Simulation summary

compound  symmetry  theory  result
RbAu4HgP2  I4/mmm  r²SCAN  ρ 7.53 g/cm³; E_coh 2.79 eV/atom; DOS(EF) 0.409 per eV per atom
YPt2  Cmcm  r²SCAN  ρ 13.76 g/cm³; DOS(EF) 0.38 per eV per atom
CdZr  P4/mmm, #123  GGA-PBEsol  ρ 8.22 g/cm³; DOS(EF) 1.11 per eV per atom
Zn5O4Cl2  P-4m2, #115  r2SCAN+rVV10  ρ 4.81 g/cm³; formation energy with respect to competing phases 39 meV per atom; E_coh 3.60 eV/atom